Computed values

Q: What does HSE06+D3 give for RbAg₃Te₂ (No. 12)?
A: The formation enthalpy is -0.46 eV atom⁻¹.

Task: estimate the r2SCAN+rVV10 result for AgZnGaSe₃ (No. 20).
Answer: modulus of rigidity (G) 21 GPa and elastic modulus 57 GPa